Simulation summary

monoclinic LuYO4(010) surface (space group No. 8), 3.6 Å thick film by DFT-HSE06 -> calculated band gap 4.0 eV
monoclinic Sr2ZnPAs(100) surface (space group No. 11), 14.1 Å thick film by DFT-HSE06 -> calculated band gap 1.1 eV